| compound | system | method | remark | result |
|---|---|---|---|---|
| InAs | Ge replacing In (Ge_In), charge +1, no free-carrier scattering | PBEsol (partly with r2SCAN force constants) + T-matrix and Boltzmann transport | the same calculation in r2SCAN missed its lab check on dopants that give free carriers; the defect's scattering is probably a little low; the host's gap nearly or wholly closes in this functional | κL at 300 K with 1 × 10¹⁷ defects/cm³ 20.8 W/mK; phononic thermal conductivity at 300 K with 1 × 10¹⁸ defects per cubic centimeter 20.7 W/mK; lattice thermal conductivity at 300 K for a defect concentration of 1 × 10¹⁹ cm⁻³ 20.0 W/mK; κL at 300 K with 1 × 10²⁰ defects/cm³ 16.4 W/mK; phonon heat conductivity for 1 × 10²¹ defects per cubic centimeter at 300 K 9.64 W/mK |
| tetragonal (P42/nmc) Hf0.5Zr0.5O2 with Ga on 6.25% of the cation sites and compensating vacancies on 1.56% of the O sites | clamped to the polar phase's (001) plane at -1% biaxial strain, in its own lowest orientation, one quasi-random Hf15Zr15Ga2O63 cell | HSE06 on r2SCAN+rVV10 geometries | not checked against measurements | highest occupied energy level vs. that of the ferroelectric Pca2_1 film, aligned on the anions -0.14 eV; E_CBM − E_CBM(polar Pca21 film), aligned at the anions 0.44 eV |
| Si(100)-(2×1), with one Cl on each dimer atom | etch step (*Si)2(*SiCl)GeCl + Cl2(g) → (*Si)2GeCl2 + *SiCl2 (Cl2 breaking the Ge-Si dimer bond; Ge in place of the reacting Si atom), 1.18 nm² cell | rev-vdW-DF2//r2SCAN+rVV10 | not checked against measurements | adsorption energy of the unreacted molecule (negative = exothermic) -0.16 eV; energy change from the separated reactants to the product -1.20 eV; product energy relative to the isolated reactants, at the most favourable site found -1.33 eV |
| CCCC(ads) → CCC(ads) + C(ads) on Rh(111) | - | optB88-vdW//rev-vdW-DF2 | not checked against measurements | ΔEr (each adsorbed species calculated separately) -0.27 eV |
| pristine α-Al2O3(0001) | C atom (bonded to 3 H and N; one of 4 alike) of intact adsorbed Hf(NEtMe)4, coverage 0.73 per nm² | r2SCAN ΔSCF on r2SCAN+rVV10 geometries | its lab check passed, but had no case like this | C 1s binding energy (referenced to the vacuum level of the adsorbate-free surface, calibrated to one measured line) 290.35 eV |
| C at a subsurface interstitial site of the Al/Ni-terminated NiAl(110) surface | 1.4 C atoms/nm², most stable site up to 2.15 Å deep | rev-vdW-DF2 | this method missed its lab check on pure metals | absorption energy E_abs (C from gaseous CH4 minus 2 H2, negative values exothermic) 2.89 eV; relative energy vs. surface C 0.85 eV |
| (101)-oriented α-cristobalite SiO2 with a single-silanol surface concentration of 4.9 × 10¹⁴ cm⁻² | C atom (in C4H11NSi; bonded to 3 H and C; one of 2 alike) of the adsorbed product of the step O-SiH2(NEt2)* + H → O-SiH(NEt2)* + H2 (earlier: SiH2(NEt2)2 binds at O-H and loses NEt2 as HNEt2), coverage 0.61 per nm² | r2SCAN ΔSCF on r2SCAN+rVV10 geometries | not checked against measurements; the product may have lower forms | core-level C 1s binding-energy shift (relative to C bonded to 3 H and C in gaseous SiH2(NEt2)2) 0.13 eV; initial-state part of the C 1s shift (relative to C bonded to 3 H and C in gaseous SiH2(NEt2)2) 0.67 eV; final-state (screening) part of the C 1s shift (relative to C bonded to 3 H and C in gaseous SiH2(NEt2)2) -0.54 eV |
| ionizing electron–InCl2(AsH3) collision producing InCl2 + AsH3⁺ + 2e in the gas phase | - | PBE0-D3(BJ)//ωB97X-D3(BJ) | not checked against measurements | Eth (thermochemical, 0 K) 10.08 eV |